Within transition-state theory on r2SCAN+rVV10 (no better than guessing on published processes), the initial uptake of (2,4-dimethylpentadienyl)(ethylcyclopentadienyl)ruthenium after the inhibitor trimethoxy(propyl)silane (100 Pa; a layer with a one-molecule gap in each cell wherever it stays) on bare TiN(100) versus amorphous Si3N4 with 4.3 NH2 and 4.3 NH per nm² (precursor at 10 Pa) (remark: this method missed its lab check on sticking probabilities; first steps on ideal surfaces, not a film's selectivity; one patch of a glass that a learned potential made; the limits are for a further step that takes 1 s or no time; the slab has a lower form; this approach missed its lab check on selectivity) is found to have a lower limit of log10 of the uptake rate on TiN(100) over that on Si₃N₄ at 250 °C of 7.8, a lower limit of log10 of the uptake rate on TiN(100) over that on Si₃N₄ at 350 °C of 3.8, an upper limit of the common logarithm of the ratio of the uptake rate on the (100) surface of TiN to that on Si₃N₄ at 250 °C of 10.3 and an upper limit of the common logarithm of the ratio of the uptake rate on the (100) surface of TiN to that on Si₃N₄ at 350 °C of 7.6.